DFT results

r2SCAN+rVV10 run on bare ruthenium(0001), reaction Co(CO)3(NO) → Co(CO)3* + NO* at a full inhibitor layer of (dimethylamino)trimethylsilane (bound by SiMe3(NMe2) → SiC5H14N* + ½ H2; 1.9 per nm²), surface cell area 1.57 nm² (remark: not checked against measurements; from a constrained structure, not a true saddle; the inhibitors move aside, over an unknown barrier; the top may be a constrained point on the way into the layer) finished: transition-state energy relative to the separated reactants = 0.25 eV, change in transition-state energy due to the inhibitor (inhibited − uninhibited, most favorable site on each) = 3.98 eV
transition-state theory on optB88-vdW//r2SCAN+rVV10 run on (001)-oriented monoclinic HfO2 with an aminated surface of 3.8 NH2 bridges and 3.8 OH bridges per nm², reaction [C6H6N]* + MoO2Cl2 → Cl* + [C6H6N]MoO2Cl at a full inhibitor layer of aniline (bound by aniline + NH2* → C6H6N* + NH3; 3.8 per nm²), supercell area 1.06 nm², p_gas = 10 Pa (remark: not checked against measurements; the slab has a lower form; with estimated vibrations) finished: Ea,des of the gaseous product at 400 °C (Arrhenius) = 0.94 eV, log10(k_des/s⁻¹) of the gaseous product at 400 °C = 11.8
r2SCAN+rVV10 run on Ru(dmpd)2-dosed a-Ta2O5, 4.7 OH/nm², i.e. O-H* + Ru(dmpd)2 → O-Ru(dmpd)* + Hdmpd, reaction Ru(dmpd)* + H2 → RuH* + Hdmpd, surface cell area 1.27 nm² (remark: one patch of a glass that a learned potential made; the precursor's own reaction is doubtful; the reference surface relaxed to a lower form; the slab has a lower form) finished: Ru–H bond length of the newly formed bond in the product = 1.57 angstrom
transition-state theory on HSE06-D3(BJ)//r2SCAN+rVV10 run on SiO2(101) (α-cristobalite, 4.9 single SiOH/nm²), reaction Ru(tmm)(CO)3 → Ru(tmm)(CO)2* + CO (Ru(tmm)(CO)3 = tricarbonyl(trimethylenemethane)ruthenium), supercell area 1.63 nm², p_gas = 10 Pa (remark: r2SCAN+rVV10 missed its lab check on sticking probabilities; a lower path may exist) finished: log10 of the site-normalized net reaction rate in s⁻¹ at 150 °C, with competing channels neglected = -13.6, log10 of the site-normalized net reaction rate in s⁻¹ at 250 °C, with competing channels neglected = -11.0, log10 of the site-normalized net reaction rate in s⁻¹ at 350 °C, with competing channels neglected = -9.2, log10 of the site-normalized net reaction rate in s⁻¹ at 450 °C, with competing channels neglected = -7.9
transition-state theory on optB88-vdW//r2SCAN+rVV10 run on NH2/H-terminated Si(100)-(2×1) (one of each per dimer, all NH2 on the same side of the dimer row), MoO2Cl2 adsorbed, supercell area 1.18 nm², p_gas = 10 Pa (remark: not checked against measurements) finished: log10 of the equilibrium fractional coverage by the intact molecule at 250 °C, ignoring reactions = -4.2
optB88-vdW//r2SCAN+rVV10 run on pristine RuO2(110), reaction HfCl4 → HfCl3* + Cl*, surface cell area 1.18 nm² (remark: r2SCAN+rVV10 missed its lab check on barriers; its electronic state is in doubt; r2SCAN+rVV10's magnetism here may be an artefact) finished: reaction barrier from the adsorbed state = 0.08 eV, transition-state energy relative to the separated reactants = -3.17 eV
RPBE//r2SCAN+rVV10 run on W(110), with half a layer of O in threefold hollows (2×1), reaction Ru(tmm)(CO)3 → Ru(CO)3* + tmm* (Ru(tmm)(CO)3 = tricarbonyl(trimethylenemethane)ruthenium), 1.13 nm² cell (remark: not checked against measurements) finished: energy of the adsorbed products relative to the separated reactants, with surface annealing = 0.28 eV
transition-state theory on HSE06-D3(BJ)//r2SCAN+rVV10 run on a-MoO3 surface (4.1 OH nm⁻²) representing the native oxide of molybdenum, MoO2Cl2 adsorbed on a full inhibitor layer of bis(dimethylamino)dimethylsilane (bound by SiMe2(NMe2)2 + H* → SiC4H12N* + C2H7N; 2.0 per nm²), surface cell area 1.46 nm² (remark: not checked against measurements; one patch of a glass that a learned potential made; with estimated vibrations) finished: Arrhenius activation energy for molecular desorption (400 °C) = 0.73 eV, 250 °C rate constant for desorption as the intact molecule, as log10(k/s⁻¹) = 11.1, 400 °C rate constant for desorption as the intact molecule, as log10(k/s⁻¹) = 12.7
optB88-vdW//r2SCAN+rVV10 run on pristine TiN(100), (cyclopentadienyl)indium adsorbed on a full inhibitor layer of aniline (bound by aniline → C6H6N* + ½ H2; 4.5 per nm²), less one molecule per cell,, surface cell area 1.78 nm² (remark: not checked against measurements; its electronic state is in doubt) finished: molecular E_ads, negative for exothermic adsorption = -0.64 eV
transition-state theory on rev-vdW-DF2//r2SCAN+rVV10 run on amorphous Si3N4 film surface with NH2 and NH site densities of 4.3 and 4.3 nm⁻², respectively, reaction N-H* + Hf(NMe2)4 → N-Hf(NMe2)3* + HNMe2 (Hf(NMe2)4 = tetrakis(dimethylamido)hafnium) at a full inhibitor layer of (3-aminopropyl)triethoxysilane (bound by APTES → SiC9H22NO3* + H*; 1.7 per nm²), supercell area 1.16 nm², p_gas = 10 Pa (remark: not checked against measurements; an unconfirmed saddle; its edge-sharing tetrahedra may be unusually reactive; one patch of a glass that a learned potential made; the reference layer relaxed to a lower form; the separated products may be too high; the slab has a lower form; with estimated vibrations) finished: log10 of the site-normalized net reaction rate in s⁻¹ at 150 °C, with competing channels neglected = -10.9, log10 of the site-normalized net reaction rate in s⁻¹ at 250 °C, with competing channels neglected = -10.3, log10 of the site-normalized net reaction rate in s⁻¹ at 350 °C, with competing channels neglected = -9.9
optB88-vdW//r2SCAN+rVV10 run on W native oxide, modeled as a-WO3 with 4.1 OH/nm², reaction Mo(PhEt)2 → C16H19Mo* + H* (by C-H scission; Mo(PhEt)2 = bis(ethylbenzene)molybdenum), surface cell area 1.46 nm² (remark: not checked against measurements; one patch of a glass that a learned potential made) finished: reaction energy from the separated reactants to the adsorbed products = -0.49 eV
ωB97M-V//r2SCAN+rVV10 run on amorphous Al2O3 surface with an OH density of 7.2 nm⁻², Mo(CO)6 adsorbed on a full inhibitor layer of octylphosphonic acid (bound by OctPO3H2 → OctPO3H2*; 4.5 per nm²), surface cell area 1.11 nm² (remark: not checked against measurements; one patch of a glass that a learned potential made; the reference layer relaxed to a lower form; the slab has a lower form) finished: molecular E_ads, negative for exothermic adsorption = -0.57 eV
transition-state theory on optB88-vdW//r2SCAN+rVV10 run on bare copper(111), reaction [C5HF6O2]* + HfCl4 → Cl* + [C5HF6O2]HfCl3* at a full inhibitor layer of hexafluoroacetylacetone (enol) (bound by Hhfac → C5HO2F6* + ½ H2; 2.7 per nm²), supercell area 1.48 nm², p_gas = 10 Pa (remark: not checked against measurements; a higher saddle may lie on the way; a product has no bond to the surface, and might desorb; from a constrained structure, not a true saddle; the top may be a constrained point on the way into the layer; with estimated vibrations) finished: log10 of the site-normalized net reaction rate in s⁻¹ at 150 °C, with competing channels neglected = -1.8, log10 of the site-normalized net reaction rate in s⁻¹ at 250 °C, with competing channels neglected = -1.4, log10 of the site-normalized net reaction rate in s⁻¹ at 350 °C, with competing channels neglected = -1.3
optB88-vdW//r2SCAN+rVV10 run on bare Rh(111), reaction [C6H6N]* + Ru(tmm)(CO)3 → [C6H6N]Ru(tmm)(CO)2* + CO (Ru(tmm)(CO)3 = tricarbonyl(trimethylenemethane)ruthenium) at a full inhibitor layer of aniline (bound by aniline → C6H6N* + ½ H2; 3.0 per nm²), 0.99 nm² cell (remark: not checked against measurements; its electronic state is in doubt; r2SCAN+rVV10's magnetism here may be an artefact) finished: reaction energy from the separated reactants to the adsorbed products = -0.02 eV, reaction energy from the separated reactants to the separated products = 0.39 eV
transition-state theory on rev-vdW-DF2//r2SCAN+rVV10 (no better than guessing on published processes) run on bare TiN(100) vs. a-HfO2, σ(OH) = 6.7 nm⁻², initial uptake of diethylzinc with no inhibitor, precursor partial pressure 10 Pa (remark: this method missed its lab check on sticking probabilities; first steps on ideal surfaces, not a film's selectivity; one patch of a glass that a learned potential made; the limits are for a further step that takes 1 s or no time; this approach missed its lab check on selectivity; uptake on TiN(100) may be too high) finished: lower end of the estimated range of log10 of the TiN(100) versus HfO2 uptake-rate ratio at 150 °C = -11.2, lower end of the estimated range of log10 of the TiN(100) versus HfO2 uptake-rate ratio at 250 °C = -8.9, lower end of the estimated range of log10 of the TiN(100) versus HfO2 uptake-rate ratio at 350 °C = -7.4, log10 of the TiN(100)/HfO2 uptake rate ratio, upper limit, at 150 °C = -4.8, log10 of the TiN(100)/HfO2 uptake rate ratio, upper limit, at 250 °C = -3.6, log10 of the TiN(100)/HfO2 uptake rate ratio, upper limit, at 350 °C = -2.8
transition-state theory on rev-vdW-DF2//r2SCAN+rVV10 run on bare molybdenum(110), reaction MoO2Cl2 → MoO2Cl* + Cl* at a full inhibitor layer of (dimethylamino)dimethyl(octyl)silane (bound by SiMe2(nOct)(NMe2) → SiC12H28N* + ½ H2; 2.6 per nm²), supercell area 1.54 nm², p_gas = 10 Pa (remark: not checked against measurements; from a constrained structure, not a true saddle; the adsorbed precursor is ionized, so this holds only at about one per cell; the inhibitors move aside, over an unknown barrier; the top may be a constrained point on the way into the layer; with estimated vibrations) finished: common logarithm of the forward reaction rate coefficient (per second, from the adsorbed state) at 400 °C = -1.0
r2SCAN+rVV10 run on wurtzite CoO(0001) with 5.7 bridging OH per nm² (a model of native cobalt oxide), MoCl5 adsorbed on a full inhibitor layer of butylphosphonic acid (bound by BuPO3H2 → PC4H10O3* + H*; 2.8 per nm²), less one molecule per cell,, surface cell area 1.40 nm² (remark: its electronic state is in doubt) finished: closest Cl···H contact, Cl of the molecule to H of an inhibitor = 1.89 angstrom, minimum interatomic distance between Cl of the adsorbed molecule and Co of the substrate surface = 2.32 angstrom, minimum interatomic distance between Mo of the adsorbed molecule and O of the substrate surface = 2.04 angstrom, Mo height of the precursor above the pristine layer's top heavy atom = -3.0 angstrom, net Bader charge of the adsorbed molecule = -0.94 e
r2SCAN+rVV10 run on 4H-SiC(0001) with 1 ML of H (one atop each surface Si), reaction Si-H* + MoF6 → Si-MoF5* + HF, surface cell area 0.98 nm² (remark: on the hexagonally stacked one of this polytype's two terraces) finished: Mo–Si bond length of the newly formed bond in the product = 2.82 angstrom
transition-state theory on HSE06-D3(BJ)//r2SCAN+rVV10 run on Mo(C6H6)2-treated amorphous TiO2 (4.1 OH/nm², Mo(C6H6) adsorbed, C6H6 released), H2 adsorbed, supercell area 1.46 nm², p_gas = 10 Pa (remark: not checked against measurements; one patch of a glass that a learned potential made; the precursor's own reaction is doubtful) finished: log10 of the equilibrium fractional coverage by the intact molecule at 250 °C, ignoring reactions = -8.4
RPBE//r2SCAN+rVV10 run on bare C54-TiSi2(001), reaction C2H3O2* + H2O → AcOH + OH* at a full inhibitor layer of acetic acid (bound by AcOH → C2H3O2* + H*; 3.2 per nm²), 1.57 nm² cell (remark: r2SCAN+rVV10 missed its lab check on layers' densities and losses; includes a rearrangement of the surface; the slab has a lower form) finished: reaction barrier from the adsorbed state = 0.65 eV
RPBE//r2SCAN+rVV10 run on distorted bare cubic TaN(100) surface, dicarbonyl(cyclopentadienyl)(ethyl)ruthenium adsorbed, surface cell area 1.54 nm² (remark: not checked against measurements; a structure isn't fully relaxed; its electronic state is in doubt; the ideal slab's distortion is peculiar to this cell) finished: molecular E_ads, negative for exothermic adsorption = -0.54 eV
optB88-vdW//r2SCAN+rVV10 run on pristine NiAl(110), reaction Ru(EtCp)2 → C14H17Ru* + H* (by C-H scission; Ru(EtCp)2 = bis(ethylcyclopentadienyl)ruthenium) at a full inhibitor layer of aniline (bound by aniline → C6H6N* + ½ H2; 4.3 per nm²), less one molecule per cell,, surface cell area 0.92 nm² (remark: not checked against measurements; crowded by its periodic images) finished: reaction barrier from the adsorbed state = 2.01 eV